DFT results

rhombohedral CsNaPdH2 in R3m, no. 160 by DFT-HSE06 => volume 27 Å³/atom
trigonal PtNiSi in P3m1, no. 156 by MACE-MPA-0 (machine-learned potential) => formation energy -0.5 eV/atom
tetragonal Ti2Ru in P4/mmm, no. 123 by PBEsol+DMFT => largest lasting moment of a d shell in the paramagnet 0.203 μB, largest instantaneous moment of a d shell 1.674 μB, mass enhancement of the quasiparticles 1.179
tetragonal AgIn3Sb2Te2 in P-4m2, no. 115, ε_biax = +3% in the (001) plane, all other strains zero by DFT-HSE06 => computed band gap 0.2 eV
rhombohedral Hg2Cd3S4Se in R3m, no. 160 by r2SCAN+D4 => volume 26 Å³/atom
C15 LaNi2 in Fd-3m, no. 227 by DFT-r2SCAN => density of states within about 0.2 eV of the Fermi level 0.552 states/eV per atom
rhombohedral NaIBr6 in R-3, no. 148 by DFT-HSE06 (remark: doubtful) => hole mass (harmonic mean over directions) 3.482 m_e
orthorhombic PbCd4Se5 in Imm2, no. 44 by PET-MAD-S 1.6+D3(BJ) (machine-learned potential) => formation energy -0.7 eV/atom
Cr3N2 in R-3m by DFT-PBEsol (remark: without LO-TO splitting) => highest zone-center phonon frequency 652 cm-1
tetragonal BaSr3Ni4Si4 in I4mm, no. 107, at 3 gigapascals by PET-MAD-S 1.6 (machine-learned potential) => lowest optical phonon at the zone centre (negative if imaginary) 91.70 cm⁻¹
tetragonal Ti3MnFe2 in P4/mmm, no. 123, at 8 gigapascals by DFT-HSE06 => net magnetic moment 0.1 μB/atom
ScZrSiGeAs2 in Pmm2 by DFT-r2SCAN => density of states within about 0.4 eV of the Fermi level 0.494 states/eV per atom, highest zone-centre vibration of the computed cell 280.6 cm⁻¹, energy of mixing from ScZrGe2As2 and ScZrSi2As2 in the P4mm structure 4.448 meV/atom
CoNiCd2 in P4/mmm by DFT-PBEsol => bulk modulus 130 GPa
SiGe9 in I-4m2, -1.6% uniaxial strain along [110] by r2SCAN0 => volume 22 Å³/atom
bcc vanadium, ε_[111] = +1.5%, uniaxial by DFT-PBEsol (remark: doubtful: the average over energy may be far from the value at the Fermi level itself, and can even change the other way) => density of states within about 0.2 eV of the Fermi level 1.744 states/eV per atom
Sr2CaSbBr2Cl in P4/mmm by DFT (LDA) (remark: doubtful: it includes the strain energy of another functional's geometry) => energy of mixing from Sr2CaSbBr3 and Sr2CaSbCl3 in the P4/mmm structure 1.217 meV/atom
KTlSr2Br6 in R3 by B3PW91 => computed band gap 5.6 eV
tetragonal Ti3Pd5 in P4/mmm, no. 123, -0.8% (110) biaxial strain by MEAM (force field) (remark: without LO-TO splitting) => highest zone-center phonon frequency 271 cm-1
monoclinic Ba4CoCuO6 in C2/m, no. 12 by PBEsol+DMFT => largest lasting moment of a d shell in the paramagnet 2.061 μB, largest instantaneous moment of a d shell 2.255 μB
trigonal VTiSi2C4 in P3m1, no. 156 by DFT-PBEsol => lowest optical phonon at the zone centre (negative if imaginary) 92.80 cm⁻¹
tetragonal Ca3MgAg2 in P4/mmm, no. 123 by DFT-PBEsol => volume 26 Å³/atom
tetragonal LaCoSn5 in P4/mmm, no. 123 by PET-OMat-S (machine-learned potential) => volume 24 Å³/atom
MgPdAu6 in I4/mmm by DFT-r2SCAN (remark: without LO-TO splitting) => highest zone-center phonon frequency 247 cm-1
GaIn3As4 in P2/m, at 1.5 GPa by DFT-PBEsol (remark: without LO-TO splitting) => highest zone-center phonon frequency 197 cm-1
orthorhombic Rb2PtSe2 in Immm, no. 71 by PBEsol on HSE06 bands+SOC => electron mobility at 300 K (mean over directions) 15.54 cm²/(V s)
La4N3 in Pm-3m by DFT-HSE06 => formation energy -1.1 eV/atom
orthorhombic MgPtPdAu in Pmmm, no. 47 by PET-OMAD-S (machine-learned potential) => volume 15 Å³/atom
Ca2NiPd in Fm-3m, on the lattice of Ca2PtPd by DFT-r2SCAN (remark: doubtful) => net magnetic moment 0.0 μB/atom
Zr2InAl in P4/mmm, +0.5% biaxial strain in the (100) plane by DFT-r2SCAN => volume 21 Å³/atom
HgNi in Pm-3m, -1.5% biaxial strain in the (001) plane by vdW-DF2 => density of states within about 0.2 eV of the Fermi level 0.719 states/eV per atom, mean Fermi velocity 4.775 10⁵ m/s, energy relative to the unstrained cell 0.541 meV/atom, mean in-plane stress, positive in tension -0.263 GPa
trigonal BaAlAs2O8 in P-3m1, no. 164 by DFT-r2SCAN => density of states within about 0.4 eV of the Fermi level 0.564 states/eV per atom
Mg2HfZrN4 in P2/m, +2.4% biaxial strain in the (010) plane by DFT-PBEsol => energy relative to the unstrained cell 16.50 meV/atom, mean in-plane stress, positive in tension 9.653 GPa